Within DFT-r2SCAN, Nb4AlC3 MAX phase (absolute temperature 300 K) is found to have a median mean free path (MFP) of heat-conducting phonons of 94 nm, a median speed of heat-carrying phonons of 2.5 km/s and a median lifetime of heat-carrying phonons of 36 ps. Mg2ZnO3 (space group Cmc21) (at 600 K) was studied in DFT-r2SCAN, where its median mean free path (MFP) of heat-conducting phonons equals 44 nm, its median speed of heat-carrying phonons equals 3.5 km/s and its median lifetime of heat-carrying phonons equals 11 ps. Within DFT-r2SCAN, Ca3SF3 (space group R-3, no. 148) (absolute temperature 600 K) is found to have a median mean free path (MFP) of heat-conducting phonons of 9.8 nm, a median speed of heat-carrying phonons of 3.4 km/s and a median lifetime of heat-carrying phonons of 2.6 ps. Y2CrO6 (space group C2/c) (at 300 K) was studied in DFT-r2SCAN, where its median mean free path (MFP) of heat-conducting phonons equals 3.9 nm, its median speed of heat-carrying phonons equals 2.8 km/s and its median lifetime of heat-carrying phonons equals 1.4 ps. Within DFT-r2SCAN, Ba2Cu2P2Te2O13 (space group C2/c, no. 15) (absolute temperature 300 K) is found to have a median mean free path (MFP) of heat-conducting phonons of 8.0 nm, a median speed of heat-carrying phonons of 2.0 km/s and a median lifetime of heat-carrying phonons of 3.9 ps. Within r2SCAN+rVV10, Rb2Te5 (space group C2/m, no. 12) (absolute temperature 300 K) is found to have a median mean free path (MFP) of heat-conducting phonons of 7.5 nm, a median speed of heat-carrying phonons of 1.3 km/s and a median lifetime of heat-carrying phonons of 5.6 ps. Within r2SCAN+rVV10, orpiment (arsenic trisulfide) (absolute temperature 300 K) is found to have a median mean free path (MFP) of heat-conducting phonons of 24 nm, a median speed of heat-carrying phonons of 1.9 km/s and a median lifetime of heat-carrying phonons of 12 ps. Within DFT-r2SCAN, LiTa3O8 (space group P21/c) (at 600 K) is found to have a median mean free path (MFP) of heat-conducting phonons of 14 nm, a median speed of heat-carrying phonons of 2.5 km/s and a median lifetime of heat-carrying phonons of 4.7 ps. Within DFT-r2SCAN, K3Tb(PO4)2 (space group P21/m, no. 11) (absolute temperature 600 K) is found to have a median mean free path (MFP) of heat-conducting phonons of 4.5 nm, a median speed of heat-carrying phonons of 2.6 km/s and a median lifetime of heat-carrying phonons of 1.6 ps. Within DFT-r2SCAN, β-TaON (space group P21/c) (at 300 K) is found to have a median mean free path (MFP) of heat-conducting phonons of 70 nm, a median speed of heat-carrying phonons of 3.2 km/s and a median lifetime of heat-carrying phonons of 19 ps. SrMo2O4(AsO4)2 (space group P21/c, no. 14) (absolute temperature 600 K) was studied in DFT-r2SCAN, where its median mean free path (MFP) of heat-conducting phonons equals 2.1 nm, its median speed of heat-carrying phonons equals 2.0 km/s and its median lifetime of heat-carrying phonons equals 1.3 ps. Nd4Si2O7Se3 (space group I41/amd, no. 141) (absolute temperature 300 K) was studied in DFT-r2SCAN, where its median mean free path (MFP) of heat-conducting phonons equals 16 nm, its median speed of heat-carrying phonons equals 2.5 km/s and its median lifetime of heat-carrying phonons equals 5.9 ps.